Simulation summary

Formula	Symmetry	Case	Theory	Result
Pb₂Sb₂O₇ (lead pyroantimonate)	C2/m	-	DFT (PBEsol)	calculated direct band gap 1.400 eV
Cd2SnPbGe2P2As2	P1	+0.8% biaxial strain in the (100) plane	hybrid DFT (HSE06)	mean atomic volume 24.7 A^3/atom